Computed values

HfZr2S6 (C2/m) by r²SCAN+rVV10 -> mean Bader basin volume (Hf) 12.1 Å³, mean Bader basin volume (Zr) 12.2 Å³, mean Bader basin volume (S) 27.9 Å³
BaBiAlO4 (P21/m, #11) by r²SCAN -> mean Bader basin volume (Ba) 25.5 Å³, mean Bader basin volume (Bi) 23.5 Å³, mean Bader basin volume (Al) 3.5 Å³, mean Bader basin volume (O) 17.4 Å³
Nb6GaSn (Amm2, #38) by r²SCAN -> mean Bader basin volume (Nb) 17.2 Å³, mean Bader basin volume (Ga) 18.4 Å³, mean Bader basin volume (Sn) 22.3 Å³
Li4BeN2 (R-3m) by r²SCAN -> mean Bader basin volume (Li) 3.2 Å³, mean Bader basin volume (Be) 2.5 Å³, mean Bader basin volume (N) 24.8 Å³
CaRuZn (Imma, #74) by r²SCAN -> mean Bader basin volume (Ca) 13.2 Å³, mean Bader basin volume (Ru) 23.1 Å³, mean Bader basin volume (Zn) 17.6 Å³
Pr2TiO5 (Pnma, #62) by r²SCAN -> mean Bader basin volume (Pr) 17.4 Å³, mean Bader basin volume (Ti) 7.8 Å³, mean Bader basin volume (O) 15.8 Å³
La2ScPd3Ga4 (P-4m2) by r²SCAN -> mean Bader basin volume (La) 22.6 Å³, mean Bader basin volume (Sc) 12.6 Å³, mean Bader basin volume (Pd) 23.7 Å³, mean Bader basin volume (Ga) 19.2 Å³
Sr2MnPtO6 (I4/m, #87) by r²SCAN+U -> mean Bader basin volume (Sr) 15.1 Å³, mean Bader basin volume (Mn) 6.9 Å³, mean Bader basin volume (Pt) 11.9 Å³, mean Bader basin volume (O) 11.6 Å³
NaMgIrH6 (P-43m, #215) by r²SCAN -> mean Bader basin volume (Na) 8.5 Å³, mean Bader basin volume (Mg) 5.9 Å³, mean Bader basin volume (Ir) 20.4 Å³, mean Bader basin volume (H) 7.8 Å³
CsAgCmSe3 (Cmcm, #63) by r²SCAN+rVV10 -> mean Bader basin volume (Cs) 36.8 Å³, mean Bader basin volume (Ag) 20.7 Å³, mean Bader basin volume (Cm) 19.9 Å³, mean Bader basin volume (Se) 34.6 Å³
WMnCoIr (Pmmm, #47) by r²SCAN -> mean Bader basin volume (W) 13.9 Å³, mean Bader basin volume (Mn) 10.0 Å³, mean Bader basin volume (Co) 10.9 Å³, mean Bader basin volume (Ir) 17.7 Å³
In4Sn5Bi (P4/mmm, #123) by r²SCAN -> mean Bader basin volume (In) 25.4 Å³, mean Bader basin volume (Sn) 28.3 Å³, mean Bader basin volume (Bi) 30.6 Å³